First-principles data

Formula & System & Method & Remark & log10 of the ratio of the uptake rate on W(110) to that on HfO$_{2}$ at 150 °C & log10 of the ratio of the uptake rate on W(110) to that on HfO$_{2}$ at 250 °C & log10 of the ratio of the uptake rate on W(110) to that on HfO$_{2}$ at 350 °C \\
\hline
W(110) (clean) vs. a-HfO$_{2}$ (6.7 OH nm⁻²) & initial uptake of tetrakis(dimethylamido)hafnium after the inhibitor (diethylamino)trimethylsilane (100 Pa; a layer with a one-molecule gap in each cell wherever it stays), precursor at 10 Pa & transition-state theory on rev-vdW-DF2//r2SCAN+rVV10 (no better than guessing on published processes) & this method missed its lab check on sticking probabilities; first steps on ideal surfaces, not a film's selectivity; one patch of a glass that a learned potential made; this approach missed its lab check on selectivity; uptake on W(110) may be too high & 0.0 & 0.0 & -0.6 \\